| Crystal | System | Functional | Remark | Result |
|---|---|---|---|---|
| cyclo[C(CH2CH3)(SiH)CHCHCHCH](ad) → C2H5C5H4(ad) + SiH(ad) on NiSi2(111) (Si-terminated) | - | harmonic transition-state theory on r2SCAN+rVV10//rev-vdW-DF2 | the same calculation in rev-vdW-DF2 missed its lab check on barriers; no saddle, as the path falls straight to the products | log10 of the forward rate constant in s⁻¹ at 200 °C 7.8; log10 of the forward rate constant in s⁻¹ at 300 °C 8.9; log10 of the forward rate constant in s⁻¹ at 400 °C 9.6; log10 kb (s⁻¹ per site, unit coverages) at 300 °C 8.9 |
| CH3CH2OH(ads) → CH3CHOH(ads) + H(ads) on the Cu(111) surface | - | harmonic transition-state theory on optB88-vdW//rev-vdW-DF2 | the same calculation in rev-vdW-DF2 missed its lab check on barriers | log10 of the forward rate constant in s⁻¹ at 200 °C -0.7; log10 of the forward rate constant in s⁻¹ at 300 °C 1.6; log10 of the forward rate constant in s⁻¹ at 400 °C 3.2; log10 kb (s⁻¹ per site, unit coverages) at 300 °C 9.8; reactive sticking coefficient at 300 °C (log10) -9.9 |
| the reaction SiH4* → SiH3* + H* on Si-terminated tetragonal MoSi2(112) precovered with 14.5 F per nm² | 1.24 nm² cell | harmonic transition-state theory on optB88-vdW//rev-vdW-DF2 | the same calculation in rev-vdW-DF2 missed its lab check on clean surfaces' barriers; the surface itself rearranges; the layer has a lower arrangement that the search missed; the barrier may be too high, as the path starts above the reactants' lowest state; the saddle has no imaginary mode on a rigid slab; the layer rearranges into a higher form than its reference, and a lower one may exist; may include a further rebuilding of the surface | log10 of the forward rate constant in s⁻¹ at 200 °C -3.7; log10 of the forward rate constant in s⁻¹ at 300 °C -1.2; log10 of the forward rate constant in s⁻¹ at 400 °C 0.5 |
| CH3C* → CH3* + C* on Al-terminated Al3Ti(110) | - | harmonic transition-state theory on r2SCAN+rVV10//rev-vdW-DF2 | the same calculation in rev-vdW-DF2 missed its lab check on barriers | log10 of the forward rate constant in s⁻¹ at 200 °C -5.8; log10 of the forward rate constant in s⁻¹ at 300 °C -2.5; log10 of the forward rate constant in s⁻¹ at 400 °C -0.2 |
| the reaction CH3CH2CH2CH* → CH3CH2CH2C* + H* on Al-terminated RuAl(100) | - | harmonic transition-state theory on r2SCAN+rVV10//rev-vdW-DF2 | the same calculation in rev-vdW-DF2 missed its lab check on barriers | log10 of the forward rate constant in s⁻¹ at 200 °C -0.5; log10 of the forward rate constant in s⁻¹ at 300 °C 1.9; log10 of the forward rate constant in s⁻¹ at 400 °C 3.5; log10 kb (s⁻¹ per site, unit coverages) at 300 °C 7.8 |
| CHCCH* fragmentation step giving CHC* + CH* on an Mo(110) slab | - | harmonic transition-state theory on RPBE//rev-vdW-DF2 | - | log10 of the forward rate constant in s⁻¹ at 200 °C 8.1; log10 of the forward rate constant in s⁻¹ at 300 °C 9.0; log10 of the forward rate constant in s⁻¹ at 400 °C 9.6; log10 kb (s⁻¹ per site, unit coverages) at 300 °C 1.2 |
| elementary step CHCCHC_ad → 2 CHC_ad on Ru(0001) with an O precoverage of 3.9 × 10¹⁴ atoms/cm² | 1.02 nm² cell | harmonic transition-state theory on RPBE//rev-vdW-DF2 | the layer rearranges into a higher form than its reference, and a lower one may exist | log10 of the forward rate constant in s⁻¹ at 200 °C -2.5; log10 of the forward rate constant in s⁻¹ at 300 °C 0.3; log10 of the forward rate constant in s⁻¹ at 400 °C 2.4; log10 kb (s⁻¹ per site, unit coverages) at 300 °C 3.5 |
| reaction Al(hfac)(CH3)2* → Al(hfac)(CH3)* + CH3* on Al-terminated θ-CuAl2(001) | hfac: hexafluoroacetylacetonate | harmonic transition-state theory on rev-vdW-DF2 | this method missed its lab check on barriers; the barrier may be too low, as DFT didn't follow the whole path | log10 of the forward rate constant in s⁻¹ at 200 °C 7.3; log10 of the forward rate constant in s⁻¹ at 300 °C 8.3; log10 of the forward rate constant in s⁻¹ at 400 °C 8.9; log10 kb (s⁻¹ per site, unit coverages) at 300 °C 4.6; reactive sticking coefficient at 300 °C (log10) 0.0 |
| the reaction Ni(cyclo[C(CHCH3)CHCHCHCH])* → Ni* + cyclo[C(CHCH3)CHCHCHCH]* on Al/Ni-terminated NiAl(110) precovered with 2.1 I per nm² | 0.94 nm² cell | harmonic transition-state theory on r2SCAN+rVV10//rev-vdW-DF2 | the same calculation in rev-vdW-DF2 missed its lab check on clean surfaces' barriers; only an estimate, as no saddle converged | log10 of the forward rate constant in s⁻¹ at 200 °C -5.3; log10 of the forward rate constant in s⁻¹ at 300 °C -2.2; log10 of the forward rate constant in s⁻¹ at 400 °C 0.0; log10 kb (s⁻¹ per site, unit coverages) at 300 °C 3.8 |
| CH3CH(ads) → CH3(ads) + CH(ads) on mixed-terminated (Al/Ir) IrAl(110) | - | harmonic transition-state theory on rev-vdW-DF2 | this method missed its lab check on barriers | log10 of the forward rate constant in s⁻¹ at 200 °C -0.3; log10 of the forward rate constant in s⁻¹ at 300 °C 2.1; log10 of the forward rate constant in s⁻¹ at 400 °C 3.7; log10 kb (s⁻¹ per site, unit coverages) at 300 °C 3.0 |
| the reaction O2* → 2 O* on Ir(111) | - | harmonic transition-state theory on r2SCAN+rVV10//rev-vdW-DF2 | the same calculation in rev-vdW-DF2 missed its lab check on barriers | log10 of the forward rate constant in s⁻¹ at 200 °C 10.9; log10 of the forward rate constant in s⁻¹ at 300 °C 11.3; log10 of the forward rate constant in s⁻¹ at 400 °C 11.6; log10 kb (s⁻¹ per site, unit coverages) at 300 °C -11.0; reactive sticking coefficient at 300 °C (log10) 0.0 |
| surface reaction Al(N(CH3)2)(Me-amd)(ads) → Al(Me-amd)(ads) + N(CH3)2(ads) on CoAl(110) (Al/Co termination) | Me-amd: N,N'-dimethylacetamidinate | harmonic transition-state theory on r2SCAN+rVV10//rev-vdW-DF2 | the same calculation in rev-vdW-DF2 missed its lab check on barriers; the slab's lower magnetic state isn't used | log10 of the forward rate constant in s⁻¹ at 200 °C 7.1; log10 of the forward rate constant in s⁻¹ at 300 °C 8.2; log10 of the forward rate constant in s⁻¹ at 400 °C 8.9; log10 kb (s⁻¹ per site, unit coverages) at 300 °C 8.0 |
| HI* dissociation to H* and I* on the Co/Si-terminated CoSi(100) surface | - | harmonic transition-state theory on RPBE//rev-vdW-DF2 | the saddle is mainly another motion than the bond's breaking | log10 of the forward rate constant in s⁻¹ at 200 °C 11.2; log10 of the forward rate constant in s⁻¹ at 300 °C 11.4; log10 of the forward rate constant in s⁻¹ at 400 °C 11.5; log10 kb (s⁻¹ per site, unit coverages) at 300 °C 3.1; reactive sticking coefficient at 300 °C (log10) -1.6 |
| the reaction Al(N(CH3)2)3* + ScCl3* → Al(N(CH3)2)3Cl* + ScCl2* on Al/Sc-terminated Al3Sc(111) | - | harmonic transition-state theory on RPBE//rev-vdW-DF2 | - | log10 k_fwd (s⁻¹ per site, unit coverages) at 200 °C -2.8; log10 k_fwd (s⁻¹ per site, unit coverages) at 300 °C -0.2; log10 k_fwd (s⁻¹ per site, unit coverages) at 400 °C 1.6; log10 kb (s⁻¹ per site, unit coverages) at 300 °C 11.4 |
| surface reaction COOH_ads → CO2_ads + H_ads on NiSi(010) terminated by both Ni and Si atoms (axis convention b < a < c) | - | harmonic transition-state theory on rev-vdW-DF2 | this method missed its lab check on barriers | log10 of the forward rate constant in s⁻¹ at 200 °C 8.8; log10 of the forward rate constant in s⁻¹ at 300 °C 9.5; log10 of the forward rate constant in s⁻¹ at 400 °C 10.0; log10 kb (s⁻¹ per site, unit coverages) at 300 °C 3.9 |
| the reaction HCHO* → HCO* + H* on W(110) | - | harmonic transition-state theory on r2SCAN+rVV10//rev-vdW-DF2 | the same calculation in rev-vdW-DF2 missed its lab check on barriers | log10 of the forward rate constant in s⁻¹ at 200 °C 10.5; log10 of the forward rate constant in s⁻¹ at 300 °C 11.0; log10 of the forward rate constant in s⁻¹ at 400 °C 11.4; log10 kb (s⁻¹ per site, unit coverages) at 300 °C 4.2; reactive sticking coefficient at 300 °C (log10) 0.0 |